DFT results

Calculations on an ordered alloy with Al on 1 of 4 Ga sites in AsGa (F-43m) (Ga3AlAs4 (P-43m), uncharged cell, stretched in the [111] direction with all other strains free to relax) with r2SCAN meta-GGA yield a σ_true (tension, ε = 1%) of 1.37 GPa, a σ_true (tension, ε = 2.5%) of 3.38 GPa, a σ_true (tension, ε = 5%) of 6.51 GPa, a σ_true (tension, ε = 7.5%) of 9.20 GPa, a σ_true (tension, ε = 10%) of 11.3 GPa and a σ_true (tension, ε = 12.5%) of 12.8 GPa. Calculations on the reaction Si-O + H2O → Si-OH + H-O of one molecule with one Si-O bond in SiCO glass without hydrogen (carbon content 9 at.%, represented by Si42C10O64) (site-averaged over 3 representative bonds) with PBE0-D3(BJ) on r2SCAN+rVV10 geometries (remark: barely checked against measurements; the glass is a bond-switching model; probably about 0.2 eV too low, to judge by coupled cluster on molecules; at some sites the attacked bond doesn't fully break) yield a transition-state energy relative to the gas-phase molecule and pristine glass of 1.60 eV.